- aqueous species MoF(H2O)5²⁺, S = 3/2 state in an octahedral environment: B3LYP-D4/C-PCM with no outer waters bond distance R(Mo–F) 1.970 angstrom, length of the shortest Mo–OH₂ bond 2.151 angstrom, d_max(Mo–OH2) 2.182 angstrom
- aqueous [MoF(OH)3(H2O)2]⁻ ion, S = 3/2 state in an octahedral environment: B3LYP-D4/C-PCM with no outer waters bond distance R(Mo–F) 2.039 angstrom, min. bond length (Mo-OH) 2.062 angstrom, d_max(Mo–OH) 2.104 angstrom, length of the shortest Mo–OH₂ bond 2.247 angstrom, d_max(Mo–OH2) 2.273 angstrom